DFT results

PBE+U gives LiMnCu2F7 (P-1) a formation enthalpy of -2.3 eV/atom.

DFT (PBEsol) gives AgCuS (P4/nmm, #129) (remark: doubtful) a density of electronic states g(E) within roughly 0.2 eV on either side of the Fermi level of 0.086 states/eV per atom.

PBE+D3(BJ) predicts that ZB GaAs (under uniaxial strain of +0.8% in the [110] direction) has a calculated energy gap of 0.3 eV. In experiments on unstrained GaAs (cubic, F-43m), the band gap is 1.42 eV (direct).

DFT (PBEsol) gives PbHfO$_3$ (P4mm, #99) (under 4 GPa pressure) a mass per unit volume of 10.53 g/cm^3, a mean nearest-neighbour distance of 2.123 Å and a smallest separation between any lead atom and another atom of 2.568 Å.

LAK predicts that InGa$_2$AlSb$_4$ (Cm, #8) has a calculated energy gap of 0.7 eV.

DFT (PBEsol) predicts that a freestanding sheet of InSbTe$_3$ has a calculated minimum direct band gap of 1.019 eV.

DFT (PBE) predicts that Al$_4$NPAs$_2$ (Cm, #8) (remark: doubtful) has a θ$_D$ from elastic constants of 463.4 K.

DFT (PBE) gives Sc3GaGe (Pm-3m) a bulk modulus K of 58 GPa.

DFT (PBEsol) gives La$_2$FeAlO$_6$ (C2/m, #12) a cell volume per atom of 11 A^3/atom.

PET-MAD-S 1.6 (machine-learned potential) gives Li$_2$PbPSb (P4mm, #99) a c$_{44}$ of 1.51 GPa and an isotropic Poisson ratio (VRH) of 0.404.

DFT (PBE) predicts that perovskite-type YRh3B (Pm-3m) has a density of electronic states g(E) within roughly 0.2 eV on either side of the Fermi level of 0.706 states/eV per atom.

PET-OMAD-S (machine-learned potential) predicts that TaW$_2$CN$_2$ (P$\bar{6}$m2, #187) (remark: without LO-TO splitting) has an ω$_{max}$(Γ) of 685 cm^-1.

DFT (r2SCAN) gives HfW (Pm-3m) a density of electronic states g(E) within roughly 0.2 eV on either side of the Fermi level of 1.510 states/eV per atom and an average band velocity magnitude at E$_F$ of 5.169 10⁵ m/s.

revPBE+D3 gives Ag$_2$CO$_3$ (P$\bar{1}$, #2) (lattice fixed to that of Na$_2$CO$_3$) a hole conductivity effective mass (directional harmonic mean) of 1.386 mₑ.

rev-vdW-DF2 predicts that SnSi$_4$C$_3$Ge$_2$ (P3m1, #156) has a lattice constant a of 3.138 Å, a unit-cell parameter c of 17.50 Å, a mass per unit volume of 4.588 g/cm^3 and a mean nearest-neighbour distance of 2.101 Å.

DFT (PBE) predicts that AgMgAuSn (F$\bar{4}$3m, #216) has a calculated energy gap of 0.0 eV.

hybrid DFT (HSE06) gives VTaO$_2$Se$_2$ (Cmmm, #65) a calculated energy gap of 0.0 eV.

hybrid DFT (HSE06) predicts that ordered Sn$_{0.2}$Si$_{0.8}$C (I$\bar{4}$m2, #119) has a calculated energy gap of 2.0 eV.

GLLB-SC gives Ag$_2$LiCl$_2$Br (P3m1, #156) ((0001) plane strained biaxially by +1.5%) an average electron effective mass of 0.33 mₑ.

DFT (PBEsol) predicts that Sb2Hf2O7 (Fd-3m) has a cell volume per atom of 13 A^3/atom.

DFT (PBEsol) predicts that GeSi$_2$ (P$\bar{3}$m1, #164) has a calculated minimum direct band gap of 0.952 eV.

DFT (PBE) gives Ba$_2$PbSnSe$_6$ (P4/mmm, #123) (remark: doubtful) a density of electronic states g(E) within roughly 0.2 eV on either side of the Fermi level of 0.678 states/eV per atom.

SevenNet-l3i5 (machine-learned potential) predicts that hcp Co (P6$_3$/mmc, #194) ((0001) plane strained biaxially by -1.5%) has a min. optical phonon freq. at Γ (imag. as negative) of 127.8 cm^-1.

DFT (PBE) predicts that SiO$_2$ (P6$_3$22, #182) ((11$\bar{2}$0) plane strained biaxially by +1.5%) has an average electron effective mass of 0.56 mₑ. Experiment gives SiO2 (amorphous) an electron mass of 0.5 m_e (film, tunnelling effective mass, thermally grown thin oxide, Fowler-Nordheim tunnelling).